Within r2SCAN, Zr₅Ge₂Si₂ (space group Cmce) is found to have a ħω_p of 2.60 eV, an rms electron group velocity at E_F of 2.82 ×10⁵ m/s, a ρλ of 21.9 ×10⁻¹⁶ Ω m², a minimum unscreened plasma frequency of 2.26 eV, an ω_p,max of 2.88 eV and a product of bulk resistivity and mean free path (ρ_0λ) along the optimal axis of 17.6 ×10⁻¹⁶ Ω m².
AlZr₂Sc (space group P4/mmm) was studied in r2SCAN, where its ħω_p equals 3.47 eV, its rms electron group velocity at E_F equals 3.08 ×10⁵ m/s, its ρλ equals 14.2 ×10⁻¹⁶ Ω m², its minimum unscreened plasma frequency equals 3.40 eV, its ω_p,max equals 3.60 eV and its product of bulk resistivity and mean free path (ρ_0λ) along the optimal axis equals 14.1 ×10⁻¹⁶ Ω m².
Within r2SCAN, AlFe₄Ge (space group C2/m) is found to have a ħω_p of 5.51 eV, an rms electron group velocity at E_F of 5.84 ×10⁵ m/s, a ρλ of 10.7 ×10⁻¹⁶ Ω m², a minimum unscreened plasma frequency of 4.90 eV, an ω_p,max of 6.11 eV and a product of bulk resistivity and mean free path (ρ_0λ) along the optimal axis of 9.00 ×10⁻¹⁶ Ω m².
Within r2SCAN, Ru₂Lu₃Ge₃ (space group Cmcm) is found to have a ħω_p of 2.30 eV, an rms electron group velocity at E_F of 3.40 ×10⁵ m/s, a ρλ of 33.3 ×10⁻¹⁶ Ω m², a minimum unscreened plasma frequency of 1.71 eV, an ω_p,max of 2.98 eV and a product of bulk resistivity and mean free path (ρ_0λ) along the optimal axis of 21.0 ×10⁻¹⁶ Ω m².
PbAgDy (space group P6₃mc) was studied in r2SCAN, where its ħω_p equals 1.93 eV, its rms electron group velocity at E_F equals 5.33 ×10⁵ m/s, its ρλ equals 77.7 ×10⁻¹⁶ Ω m², its minimum unscreened plasma frequency equals 1.35 eV, its ω_p,max equals 2.17 eV and its product of bulk resistivity and mean free path (ρ_0λ) along the optimal axis equals 64.4 ×10⁻¹⁶ Ω m².
Zn₈Rh₄Mg (space group I4/mmm) was studied in r2SCAN, where its ħω_p equals 6.22 eV, its rms electron group velocity at E_F equals 8.88 ×10⁵ m/s, its ρλ equals 11.6 ×10⁻¹⁶ Ω m², its minimum unscreened plasma frequency equals 4.83 eV, its ω_p,max equals 6.81 eV and its product of bulk resistivity and mean free path (ρ_0λ) along the optimal axis equals 9.85 ×10⁻¹⁶ Ω m².
alpha′-Ag3In (space group Pm-3m) was studied in r2SCAN, where its ħω_p equals 8.56 eV, its rms electron group velocity at E_F equals 13.4 ×10⁵ m/s and its ρλ equals 9.29 ×10⁻¹⁶ Ω m².
Ni14CuSn (space group Amm2) was studied in r2SCAN, where its ħω_p equals 4.38 eV, its rms electron group velocity at E_F equals 2.68 ×10⁵ m/s, its ρλ equals 9.76 ×10⁻¹⁶ Ω m², its minimum unscreened plasma frequency equals 4.23 eV, its ω_p,max equals 4.50 eV and its product of bulk resistivity and mean free path (ρ_0λ) along the optimal axis equals 8.16 ×10⁻¹⁶ Ω m².